Crystal	Symmetry	Functional	Result
CsBe2MoF8	R-3, rhombohedral	r2SCAN+U	Bader partial charge averaged over Cs sites 0.95 e; Bader partial charge averaged over Be sites 1.78 e; Bader partial charge averaged over Mo sites 2.23 e; Bader partial charge averaged over F sites -0.84 e
Er2Ti2O5S2	I4/mmm	r²SCAN	Bader partial charge averaged over Er sites 2.08 e; Bader partial charge averaged over Ti sites 2.33 e; Bader partial charge averaged over O sites -1.25 e; Bader partial charge averaged over S sites -1.29 e
Pd2Zn5	C2/c, monoclinic	r²SCAN	Bader partial charge averaged over Pd sites -0.61 e; Bader partial charge averaged over Zn sites 0.24 e
Au2BiTe	R-3m, rhombohedral	r2SCAN+rVV10	Bader partial charge averaged over Au sites -0.42 e; Bader partial charge averaged over Bi sites 0.70 e; Bader partial charge averaged over Te sites 0.13 e